Calculations on an anatase TiO2 supercell of 8 formula units with 2 Y and 1 W substituting for Ti (most stable of the configurations tested, unstressed, P1 space group) with DFT-PBEsol (remark: not checked against measurements; the anatase cell is partly reconstructed) yield a lowest Γ-point optical phonon frequency (24-atom cell, no LO-TO splitting) of 48 cm^-1 and a maximum optical phonon frequency at Γ (24-atom cell, LO–TO splitting neglected) of 886 cm^-1. Calculations on the perovskite modification of BaTiO3 (film orientation: (111), biaxial strain: 0%, space group: Cm, No. 8) with DFT-PBEsol (remark: not checked against measurements; functionals give different space groups) yield a lowest Γ-point optical phonon frequency (20-atom cell, no LO-TO splitting) of 101 cm^-1 and a maximum optical phonon frequency at Γ (20-atom cell, LO–TO splitting neglected) of 768 cm^-1. With DFT-PBEsol, we obtain for a rutile-type TiO2–HfO2 superlattice with (101) interfaces (alternating 1 and 1 cation planes, zero stress, space group Pc) (remark: not checked against measurements) a lowest Γ-point optical phonon frequency (24-atom cell, no LO-TO splitting) of 76 cm^-1 and a maximum optical phonon frequency at Γ (24-atom cell, LO–TO splitting neglected) of 802 cm^-1. With DFT-PBEsol, we obtain for rutile TiO2 with 2 Al for Ti and 1 O vacancy in 16 formula units (lowest arrangement found, (110) film clamped to the lattice of RuO2, space group Cm) (remark: not checked against measurements; the rutile cell can't hold a distortion that may lower it; for one orientation of the dopants) a lowest Γ-point optical phonon frequency (47-atom cell, no LO-TO splitting) of 57 cm^-1 and a maximum optical phonon frequency at Γ (47-atom cell, LO–TO splitting neglected) of 872 cm^-1. Calculations on nonstoichiometric perovskite SrTiO3 missing 1 Sr and 1 O per 8-formula-unit supercell (most stable ordering identified (Cm), optimized at zero stress) with DFT-PBEsol (remark: not checked against measurements) yield a lowest Γ-point optical phonon frequency (38-atom cell, no LO-TO splitting) of 36 cm^-1 and a maximum optical phonon frequency at Γ (38-atom cell, LO–TO splitting neglected) of 899 cm^-1. With DFT-PBEsol, we obtain for Mg-doped rutile TiO2 with 1 Mg replacing Ti and 1 O vacancy per 8 formula units (most stable configuration found, (001)-oriented film, 0% in-plane biaxial strain, Cm symmetry) (remark: not checked against measurements) a lowest Γ-point optical phonon frequency (23-atom cell, no LO-TO splitting) of 33 cm^-1 and a maximum optical phonon frequency at Γ (23-atom cell, LO–TO splitting neglected) of 846 cm^-1. With DFT-PBEsol, we obtain for a rutile TiO2 supercell (8 formula units) containing 1 interstitial Li plus 1 Sc substituting for Ti (most stable of the configurations tested, unstressed, P1 space group) (remark: not checked against measurements) a lowest Γ-point optical phonon frequency (25-atom cell, no LO-TO splitting) of 50 cm^-1 and a maximum optical phonon frequency at Γ (25-atom cell, LO–TO splitting neglected) of 793 cm^-1. With DFT-PBEsol, we obtain for (Y, Ta) co-doped SrTiO3 perovskite (1 Y and 1 Ta on Ti sites per 4 f.u.) (most stable of the configurations tested, unstressed, P1 space group) (remark: not checked against measurements) a lowest Γ-point optical phonon frequency (20-atom cell, no LO-TO splitting) of 62 cm^-1 and a maximum optical phonon frequency at Γ (20-atom cell, LO–TO splitting neglected) of 818 cm^-1.